Simulation summary

At the hybrid DFT (HSE06) level, a cobalt atom occupying a silicon lattice site in 3C-SiC (3C polytype, charge -2, spin 3/2, about Td symmetry, nucleus: C with 4 Si at 1.88 to 1.89 Å, 5.66 Å from the atom with the most spin, mean of 4 alike) shows a principal ¹³C hyperfine value (smallest in size) of 0.29 MHz, a principal ¹³C hyperfine value (middle in size) of 0.29 MHz, a principal ¹³C hyperfine value (largest in size) of 0.55 MHz and a core-polarization part of the isotropic ¹³C hyperfine coupling of 0.00 MHz.